Computed values

1. CuAsSe4 (space group C2/c): r2SCAN meta-GGA theoretical band gap E$_{g}$ 0.15 eV
2. triiron boride (space group I$\bar{4}$2m), (001) biaxial strain, ε$_{∥}$ = +3%, ε$_{⊥}$ = 0: HSE06 hybrid DFT theoretical band gap E$_{g}$ 0.00 eV
3. ordered Sn$_{0.4}$Ge$_{0.6}$S$_{0.2}$Se$_{0.8}$ (space group R3m), ε$_{biax}$ = +2.4% in the (10$\bar{1}$0) plane: GGA-PBEsol theoretical band gap E$_{g}$ 0.00 eV
4. Al$_{2}$GaP$_{3}$ (space group Cc): HSE06 hybrid DFT theoretical band gap E$_{g}$ 2.30 eV